Computed values

## YInO3 (Pnma), (121) surface
band alignment in G0W0 (on r2SCAN's bands) results
remark: about 0.8 eV less on a face of like energy
ionisation energy by G0W0 at the most stable face: 7.93 eV
electron affinity by G0W0 at the most stable face: 3.13 eV

## Al2O3 (Cc), (010) surface
band alignment in G0W0 (on r2SCAN's bands) results
ionisation energy by G0W0 at the most stable face: 11.04 eV
electron affinity by G0W0 at the most stable face: 3.63 eV
experiment: Al2O3 (phase not stated): electron affinity = 1.35 eV

## hexagonal Ga4GeC4(0001) surface (P63mc)
band alignment in G0W0 (on r2SCAN's bands) results
ionisation energy by G0W0 at the most stable face: 4.03 eV
electron affinity by G0W0: 2.45 eV

## monoclinic Zr2Se3S3(001) surface (Pm)
band alignment in G0W0 (on r2SCAN's bands) results
remark: from the mean of two unlike faces
ionisation energy by G0W0 at the most stable face: 6.26 eV
electron affinity by G0W0: 4.68 eV

## CaAl2O4 (P6322), (11-20) surface
band alignment in G0W0 (on r2SCAN's bands) results
remark: about 1.7 eV less on a face of like energy; a learned potential puts a cut that couldn't be used 0.34 J/m² lower; the crystal distorts in a learned potential
ionisation energy by G0W0 at the most stable face: 9.12 eV
electron affinity by G0W0: 3.05 eV

## triclinic Ba3Si2B6O16(011) surface (P-1)
band alignment in G0W0 (on r2SCAN's bands) results
ionisation energy by G0W0 at the most stable face: 8.83 eV
electron affinity by G0W0: 0.07 eV

## trigonal Mg2Al2Po5(0001) surface (P-3m1)
band alignment in G0W0 (on r2SCAN's bands) results
ionisation energy by G0W0 at the most stable face: 4.80 eV
electron affinity by G0W0: 4.35 eV

## Mg3Al14O24 (Cm), (001) surface
band alignment in G0W0 (on r2SCAN's bands) results
ionisation energy by G0W0 at the most stable face: 8.90 eV
electron affinity by G0W0 at the most stable face: 0.86 eV

## tetragonal Hg3BeSe4(001) surface (I-42m)
band alignment in G0W0 (on r2SCAN's bands) results
ionisation energy by G0W0 at the most stable face: 6.03 eV
electron affinity by G0W0: 5.28 eV

## orthorhombic calcium bismuth tantalate(001) surface (Cmc21)
band alignment in G0W0 (on r2SCAN's bands) results
ionisation energy by G0W0 at the most stable face: 8.72 eV
electron affinity by G0W0: 4.00 eV

## tetragonal Ba2SeO5(100) surface (I4mm)
band alignment in G0W0 (on r2SCAN's bands) results
remark: a learned potential puts a cut that couldn't be used 0.16 J/m² lower
ionisation energy by G0W0 at the most stable face: 7.46 eV
electron affinity by G0W0: 2.78 eV

## tetragonal Ba4Zr3O10(001) surface (I4/mmm)
band alignment in G0W0 (on r2SCAN's bands) results
ionisation energy by G0W0 at the most stable face: 5.22 eV
electron affinity by G0W0 at the most stable face: 0.00 eV